Computed values

Formula, Symmetry, Case, Functional, Remark, Result
InP, "F-43m, #216", "C substituting for In at the P core of a 30° Shockley partial, Burgers vector 1/6⟨112⟩, line along ⟨110⟩, glide plane (111), core structure: glide set, with its core atoms paired along the line, one defect per 16.7 Å of line", HSE06 on r2SCAN geometries, the same calculation in r2SCAN missed its lab check in Si, "defect–dislocation binding energy at E_F = E_V + 0.55 eV, positive for attraction 0.79 eV; defect–dislocation binding energy at E_F = E_V + 1.29 eV, positive for attraction 1.66 eV"
a single Cu adatom on two layers of pseudomorphic Nb on W(110), -, -, transition-state theory on RPBE with r2SCAN+rVV10's prefactor, not checked against measurements; the added element's arrangement is assumed, jump rate per path along the easiest diffusion direction at 25 °C 1.6e+08 s⁻¹; jump rate per path along the easiest diffusion direction at 100 °C 9.6e+08 s⁻¹; jump rate per path along the easiest diffusion direction at 250 °C 7.4e+09 s⁻¹; jump rate per path along the easiest diffusion direction at 400 °C 2.3e+10 s⁻¹
t-Hf0.5Zr0.5O2:Lu (P42/nmc) with 6.25% Lu on the cation sublattice and 1.56% charge-compensating V_O on the O sublattice, -, "Hf15Zr15Lu2O63 SQS supercell, one configuration, matched to the polar phase's (001) plane at +2% biaxial strain, own lowest-energy orientation", r2SCAN+rVV10, "this method missed its lab check; the tetragonal cell is distorted, and is tetragonal only on average", "mean static dielectric constant at fixed strain 17.4; out-of-plane static permittivity at fixed strain, fourfold axis in plane 19.1; smallest principal component of the clamped static dielectric tensor 13.9; middle principal static relative permittivity at fixed strain 18.7; largest principal static ε_r at constant strain 19.7"
Rh2Si, "Pnma, #62", O interstitial (O(i)), LAK + defect scattering theory, not checked against measurements, "Δρ_0,avg/c in the dilute limit 53.2 μΩ cm per at.%"
gas-phase bond fission of SiH2FCl yielding SiHFCl + H, -, -, PBE0-D3(BJ)//ωB97X-D3(BJ), not checked against measurements, bond dissociation energy at 0 K 3.77 eV
pseudomorphic Mg on bare cubic TaN(100), -, 3 monolayers, r2SCAN+rVV10, "a soft, vacancy-free slab, unlike the real crystal; the slab's layers can slide, which moves energies by 0.2 eV", work function Φ 3.78 eV; shortest distance between the first layer and substrate N atoms 2.17 Å; absolute Hirshfeld spin moment per atom of the top layer 0.00 μB
"a-InGaZnO4 (low density, 5.24 g/cc)", -, "O atom (neighbours Ga at 1.90 Å (which has 4 O), Ga at 1.96 Å (3 O), Ga at 1.99 Å (4 O); 2.03 Å from the defect) at an O vacancy (charge 0; the missing O was bonded to 2 Ga and 1 Zn; nearest metals Ga at 1.7 Å, Ga at 1.8 Å, Zn at 1.9 Å, Zn at 2.9 Å and Zn at 3.6 Å), broadened by 1 eV, energy scale aligned to the experimental peak of ZnO", r2SCAN with a full core hole, such values missed their lab check; a learned potential made the glass, "E_onset (O K-edge, σ = 0.25 Mb) 532.04 eV; intensity-weighted mean energy of the O K-edge absorption (528–548 eV) 538.42 eV; O K-edge XAS peak position (only peak) 534.4 eV"
N2O adsorbed on the Co(0001) surface, -, -, detailed balance with unit sticking on rev-vdW-DF2, "this method missed its lab check on binding energies; some starts fell apart, so it may be short-lived", log10 of the rate constant for desorption in s⁻¹ at 200 °C 7.7; log10 of the rate constant for desorption in s⁻¹ at 300 °C 9.2; log10 of the rate constant for desorption in s⁻¹ at 400 °C 10.2
AlN(10-10) with NH2 and H coadsorbed one per site on all first-layer Al and N atoms respectively, -, "band of the symmetric C-H stretch of CH3 bonded to C (3 modes per cell) at the reacting site after the step N-H* + Hf(NEtMe)4 → N-Hf(NEtMe)3* + HNEtMe, simulation cell of 0.9 nm²", r2SCAN+rVV10, the product may have lower forms, mean bond length ⟨r⟩ of the stretching bonds 1.094 Å
cyclo[CH2CH2CH2CH2CHCH]* → cyclo[CH2CH2CH2CHCHCH]* + H* on Ru(10-11), -, -, harmonic transition-state theory on optB88-vdW//rev-vdW-DF2, the same calculation in rev-vdW-DF2 missed its lab check on barriers, "log10 of the rate constant of the forward reaction in s⁻¹ at 200 °C 11.3; log10 of the rate constant of the forward reaction in s⁻¹ at 300 °C 11.6; log10 of the rate constant of the forward reaction in s⁻¹ at 400 °C 11.8; log₁₀(k_−1/s⁻¹), reverse step, per site with θ = 1 for each reacting adsorbate, T = 300 °C 7.6; log10 of the reaction probability per incident gas molecule at 300 °C 0.0"
(101)-oriented α-cristobalite SiO2 with a single-silanol surface concentration of 4.9 × 10¹⁴ cm⁻², -, "C atom (in a molecule with no bond to the surface; bonded to H, O and 2 C) of intact adsorbed iPrOH, at a coverage of 0.61/nm²", r2SCAN ΔSCF on r2SCAN+rVV10 geometries, "its lab check passed, but had no case like this", C 1s XPS binding energy referred to the vacuum level of the surface before adsorption and calibrated to a single measured peak 292.51 eV
NiAl, "Pm-3m, #221", "Co diffusion by exchange with a vacancy, replacing nickel, with a nickel-site vacancy as its partner", DFT-r2SCAN, -, "Q_Bader(Co), lowest-energy state -1.92 e; local magnetic moment on Co in the most stable configuration 1.16 μB; ΔV_rel (ground state) -2.8 Å^3; d_min(Co-Al) in the lowest-energy configuration 2.48 Å; d_min(Co-Ni) in the lowest-energy configuration 2.85 Å"
Ni3Si, "Pm-3m, #221", "random substitution of nickel by silicon, concentration 8% on the nickel sublattice, 5.8 per 100 sites overall", DFT-PBEsol, -, density of states at the Fermi level 0.62 states/(eV atom)
F on O's site in amorphous Ga-Zn oxide (Ga:Zn = 1:5), -, "at an O site originally bonded to Ga at 1.81 Å, Zn at 1.86 Å, Zn at 1.92 Å", DFT-r2SCAN, "a learned potential made the glass; not checked against measurements; one site in one model; in a larger cell the conduction band may take its electrons; the ion has left its site, so it's more like an interstitial near a neutral vacancy", (+/-) charge transition level below the CBM -0.55 eV
HfSi(100), "Pnma, #62", "outer planes as cut: Si/Si/Hf/Hf at depths of 0.0/0.6/1.5/2.5 Å, axes: 6.9 × 3.8 × 5.2 Å", RPBE//rev-vdW-DF2, not checked against measurements, γ_surf (at mid-range chemical potentials) 1.83 J m-2
β-Si3N4, -, "C–H complex (C(N)–H(i)), net charge -1, electron spin 1/2, host N site with 3 bonds to Si averaging 1.74 Å, symmetry close to Cs", DFT-HSE06, this charge is never the stable one, net unpaired spin on all carbon atoms combined 0.02 electrons; net unpaired spin on all hydrogen atoms combined 0.01 electrons; net unpaired spin on all nitrogen atoms combined 0.35 electrons; net unpaired spin on all silicon atoms combined 0.62 electrons